δ-HfN, (110) surface plane, film 6.4 angstroms in thickness / DFT (PBE) / vacuum work function: 3.5 eV [observed: HfN (Fm-3m): work function 3.7 eV]
rhombohedral Sb (R3̄m, No. 166) / DFT (PBEsol) / lattice constant a: 4.324 Å / c lattice constant: 11.03 Å [observed: a = 4.308, c = 11.274 Å (α, 298 K, average of several determinations, X-ray diffraction)]
Ag-Au-In compound Ag₅AuIn₂ (C222, No. 21) / PET-OMat-S (machine-learned potential) / Hill-averaged shear modulus GH: 14.73 GPa / polycrystalline Young's modulus (Hill): 41.63 GPa / highest Gamma-point phonon wavenumber of the calculated cell: 146.6 1/cm / E_mix (ref. Au₃In and Ag₃In, both I4/mmm): -13.71 meV atom⁻¹ / Poisson's ratio (Hill): 0.414 / polycrystalline longitudinal elastic wave velocity vl: 3.079 km/s
corundum-type In₂O₃ (R3̄c, No. 167) / DFT-LDA / c44: 62.67 GPa / Poisson's ratio (Hill): 0.336 / polycrystalline longitudinal elastic wave velocity vl: 5.971 km/s / speed of sound (shear waves, polycrystal): 2.968 km/s / Debye temperature from elastic constants: 426.1 K
Bi2InSbS2Te4, Zr substituting for Bi (site 2 of 2) in a sheet, 1 in 4 / r2SCAN meta-GGA (remark: doubtful) / M_tot per cell: 1 μ_B / max. atomic spin moment ms: 0.229 μ_B
ordered Si₀.₇₅Ge₀.₂₅ (P4̄m2, No. 115), Bi_Si (next to 2 Ge and 2 Si), 1-in-24 replacement / DFT (PBEsol) / substitution energy: 1.3 eV
silver tin telluride Ag₂SnTe₃ (Imm2, No. 44) / DFT (PBEsol) / heat of formation: -0.1 eV atom⁻¹
graphite (C) (P63/mmc), sheet, 2 layers / optB88-vdW / cleaving energy: 0.5 J/m2